Computed values

According to HSE06 hybrid DFT, HfTi5Rh8In2 (P2/m, no. 10) has a calculated band gap of 0.00 eV.
At the r2SCAN meta-GGA level, substitutional gallium on the indium site (Ga_In) in Sr6In2NF (Fm-3m, no. 225) (1 in every 8 substituted) shows a substitution energy of 0.55 eV.
At the DFT (PBEsol) level, substitutional bismuth on the tungsten site (Bi_W) (site 5 of 6) in Ta3W12Mo (C2/m, no. 12) (1 in every 36 substituted) (remark: doubtful) shows a substitution energy of 3.28 eV.
At the r2SCAN meta-GGA level, a (100) slab of TiAl5 (C2/m, no. 12) (film 11.7 angstroms in thickness) shows a density of states within about 0.2 eV of the Fermi level of 0.657 states/eV per atom.
At the r2SCAN+SOC level, a (110) slab of Zr3S (I-4, no. 82) (film 15.2 angstroms in thickness) shows a density of states within about 0.2 eV of the Fermi level of 0.828 states/eV per atom.
At the r2SCAN meta-GGA level, the (11-20) surface of LiSbO3 (R-3c) (7.8 Å film) shows a surface energy of 1.68 J/m².
At the HSE06 hybrid DFT level, a neutral aluminum-on-indium antisite defect (Al_In) in InAl3PAs3 (P3m1, no. 156) (vs. pure elements, 32 atoms/cell) (remark: doubtful: it includes the strain energy of another functional's geometry) shows a formation energy of -0.83 eV.
At the DFT-LDA level, MgHfBi (P4/nmm, no. 129) shows a density of states within about 0.2 eV of the Fermi level of 0.321 states/eV per atom.
According to r2SCAN meta-GGA, substitutional phosphorus on the oxygen site (P_O) in anti-CdI2-type Ti2O (1 in every 9 substituted) has a lattice constant a of 3.009 Å, a lattice constant c of 4.836 Å, a mean distance from the doped site to its 6 nearest neighbours of 2.274 Å and a change in volume per atom of 4.382 %.
According to HSE06 hybrid DFT, substitutional antimony on the bismuth site (Sb_Bi) in cubic K3Bi (1 in every 8 substituted) has a substitution energy of -0.13 eV.
At the r2SCAN+D3(BJ) level, a (100) slab of Ti2ZnSn (I4/mmm, no. 139) (film 6.0 angstroms in thickness) shows a surface energy of 1.81 J/m².
According to r2SCAN meta-GGA, a (10-10) slab of HgBi2 (P-3m1, no. 164) (film 15.6 angstroms in thickness) has a calculated band gap of 0.00 eV.
At the BLYP level, a neutral iridium-on-tin antisite defect (Ir_Sn) in Sr5IrSnN2 (P4/mmm, no. 123) (vs. pure elements, 36 atoms/cell) (remark: not the ground state; doubtful: it includes the strain energy of another functional's geometry) shows a formation energy of 1.70 eV.
According to r2SCAN meta-GGA, Ca3Cu7MgZn (R3m, no. 160) has a density of states within about 0.4 eV of the Fermi level of 0.464 states/eV per atom, a shear modulus (Hill average) of 23.29 GPa, a Young's modulus (Hill average) of 63.10 GPa, an energy of mixing from Ca3Cu7Zn2 and Ca3Cu7Mg2 in the R-3m structure of -2.030 meV/atom, a Poisson's ratio (Hill average) of 0.355 and a longitudinal speed of sound in a polycrystal of 4.386 km/s.
At the DFT (PBEsol) level, substitutional silicon on the phosphorus site (Si_P) in GaB4P4Sb (I-4, no. 82) (1 in every 16 substituted) shows a substitution energy of 1.50 eV.
According to r2SCAN-L, substitutional arsenic on the sulfur site (As_S) (next to 1 Mg and 3 Mn) in Mg2CrMn3S8 (R-3m, no. 166) (1 in every 16 substituted) (remark: doubtful: it includes the strain energy of another functional's geometry) has a substitution energy of 1.29 eV.
At the r2SCAN+SOC level, a (110) slab of TiTaWAl (P4mm, no. 99) (film 11.5 angstroms in thickness) shows a density of states within about 0.2 eV of the Fermi level of 0.685 states/eV per atom.
According to SevenNet-l3i5 (machine-learned potential), Zr2BiO2 (I4/mmm, no. 139) has a lowest optical phonon at the zone centre (negative if imaginary) of 80.91 cm⁻¹.
At the PBEsol+DMFT level, substitutional chlorine on the selenium site (Cl_Se) (next to 1 Mn and 2 P) in MnPSe4 (C2/m, no. 12) (1 in every 24 substituted) shows a largest lasting moment of a d shell in the paramagnet of 2.947 μB and a largest instantaneous moment of a d shell of 3.237 μB.
According to r2SCAN meta-GGA, the (11-20) surface of Sr2AgO2Br (R-3m) (4.0 Å film) has an electron affinity of 1.42 eV.
According to rev-vdW-DF2, the (101) surface of HfTaGe (P4/nmm) (10.2 Å film) has a work function of 3.61 eV.
At the r2SCAN meta-GGA level, substitutional iodine on the tellurium site (I_Te) in Pb4S2SeTe (Pmm2, no. 25) (1 in every 4 substituted) shows a lattice constant a of 4.342 Å, a lattice constant b of 6.219 Å, a lattice constant c of 8.848 Å, a mean distance from the doped site to its 6 nearest neighbours of 3.307 Å and a change in volume per atom of 0.468 %.
At the r2SCAN meta-GGA level, the (100) surface of Sr2MnO3Cl (P4/nmm) (9.6 Å film) shows a density of states within about 0.2 eV of the Fermi level of 0.100 states/eV per atom, a spin polarisation near the Fermi level of 100 % and a largest spin moment on one atom of 3.421 μB.
According to r2SCAN meta-GGA, the (110) surface of Sc2IrCo (Fm-3m) (11.1 Å film) has a mean distance to the nearest neighbour of 2.711 Å, a distance between the film's outermost nuclei of 9.071 Å and a shortest distance between two atoms of 2.644 Å.